First-principles data

SevenNet-l3i5 (machine-learned potential) run on Zr2CSb (P6_3/mmc) finished: single-crystal elastic constant C44 = 46.86 GPa, isotropic Poisson ratio (VRH) = 0.341, vL (polycrystal) = 5.301 km s⁻¹, transverse acoustic velocity vT in polycrystalline form = 2.607 km s⁻¹, elastic Debye temperature θD = 330.9 K